CoNi₂IrAl₄ (Pmmm) | DFT-HSE06 | average volume per atom: 12 Å³ per atom
Cd₂InN (P6₃/mmc) | DFT-HSE06 | calculated electronic band gap: 0.0 eV
Ta5W2 (R-3m) | PET-OMAD-S (machine-learned potential) | lowest ω_opt(Γ) (< 0 if imaginary): 87.34 cm-1
InGeI2Br (Cm) | DFT-PBEsol | lowest ω_opt(Γ) (< 0 if imaginary): 19.10 cm-1 | average high-frequency dielectric constant: 8.744 | static refractive index n(0) averaged over directions: 2.957
Y₂ZrScP₂ (Immm) | DFT-r2SCAN | lowest ω_opt(Γ) (< 0 if imaginary): 124.4 cm-1
BaCuGa (P-6m2) | DFT-PBEsol (remark: without LO-TO splitting) | highest optical phonon frequency at Γ: 168 cm-1
CdCo₃O₄ (P-4m2) | DFT-PBEsol (remark: not the ground state) | lowest ω_opt(Γ) (< 0 if imaginary): 46.53 cm-1
InGa₃AlN₅ (R3m), +0.8% biaxial strain in the (0001) plane | HISS | calculated lowest direct band-gap energy E_dir: 2.860 eV | strain-induced change in total energy: 2.078 meV/atom | average in-plane stress (σxx + σyy)/2 (tensile > 0): 3.504 GPa
SrBaNI (P-6m2) | DFT-PBEsol | average volume per atom: 28 Å³ per atom
MgCd₃O₄ (Cmmm) | DFT (LDA) (remark: doubtful: it includes the strain energy of another functional's geometry) | heat of formation: -1.7 eV atom⁻¹
TiV₃O₆ (R3) | r²SCAN+rVV10 | heat of formation: -2.9 eV atom⁻¹
CaMgBi (I4/mmm) | optB86b-vdW | average volume per atom: 28 Å³ per atom
TaTi₃C₂ (Pm) | DFT-r2SCAN | average nearest-neighbor distance at the 3-coordinate Ta site: 2.155 Å
NbMo₂AlC₂ (P6₃/mmc) | SevenNet-0 (machine-learned potential) | stiffness matrix element C44: 61.03 GPa | isotropic Poisson ratio (VRH): 0.354 | polycrystalline longitudinal sound velocity: 6.052 km/s | isotropic aggregate VS: 2.879 km/s | Debye temperature from elastic constants: 413.5 K
MoRuGe (P-6m2) | HSE12s (remark: without LO-TO splitting) | highest optical phonon frequency at Γ: 298 cm-1
Hf₂Ti₂SSe₇ (P3m1), +2% biaxial strain in the (0001) plane | optB86b-vdW | electronic density of states near the Fermi level (within about 0.4 eV): 0.319 states/eV per atom | strain-induced change in total energy: 6.897 meV/atom | average in-plane stress (σxx + σyy)/2 (tensile > 0): 2.451 GPa
NaBiHf₂O₆ (Imm2), +2% uniaxial strain along [001], other dimensions held | DFT-HSE06 | calculated electronic band gap: 4.3 eV
PbMg₂S₂Se (Cmc2₁) | PET-MAD-S 1.6 (machine-learned potential) (remark: without LO-TO splitting) | highest optical phonon frequency at Γ: 360 cm-1
Si3Ge2Sn (P3m1), -2.4% uniaxial strain along [0001], other dimensions held | PBEsol+SOC | electronic density of states near the Fermi level (within about 0.2 eV): 0.085 states/eV per atom
MoN₂ (Fd-3m) | DFT-r2SCAN (remark: doubtful) | heat of formation: -0.1 eV atom⁻¹
MgYScHfO₆ (R3), -3.6% biaxial strain in the (0001) plane, other dimensions held | DFT-PBEsol | calculated lowest direct band-gap energy E_dir: 4.713 eV
ZrTa₂VSi₂ (Cm) | MACE-MPA-0 (machine-learned potential) | heat of formation: -0.5 eV atom⁻¹
Li₂CaOSe (P4/mmm) | r²SCAN+D4 | heat of formation: -2.1 eV atom⁻¹
AgAlSe₂ (P3m1), +1.5% uniaxial strain along [1-100] | CHGNet 0.3.0 (machine-learned potential) (remark: doubtful: this method may have relaxed the cell to another structure than the given one) | lowest ω_opt(Γ) (< 0 if imaginary): 56.61 cm-1